DFT results

Nb6Cr in C2/m, #12 was studied in vdW-DF-cx, where its mean density of states in a window of roughly ±0.2 eV centred on E_F equals 1.278 states/eV per atom.